With DFT (r2SCAN), we obtain for Cr₄ZrN₅ (C2/m) a density ρ of 6.36 g cm⁻³, an energy relative to competing phases of 54 meV atom⁻¹, a cohesion energy of 5.38 eV atom⁻¹ and a density of states at the Fermi level of 0.22 per eV per atom. Calculations on ZnGa₂TeS₃ (P1) with hybrid DFT (HSE06) yield a theoretical lowest direct bandgap of 2.65 eV and a theoretical band gap in the presence of spin-orbit coupling of 2.59 eV. Calculations on the (110) surface of silver antimonate (F-43m) with DFT (r2SCAN) yield a VBM depth below vacuum of 6.4 eV. With DFT (r2SCAN), we obtain for the (110) surface of Mg3BN3 (P4/mmm) a specific surface energy of 0.8 J m-2. Calculations on body-centered cubic platinum with DFT (r2SCAN) yield a formation energy from the elements of 0.1 eV atom⁻¹. With DFT (r2SCAN), we obtain for the (130) surface of CaReO4 (Cmcm) a workfunction of 4.7 eV. With r2SCAN+rVV10, we obtain for LiLa₃GeS₇ (P6₃) a B0 of 67 GPa. Calculations on In2HfO5 (Cmcm) with DFT (r2SCAN) yield a B0 of 165 GPa.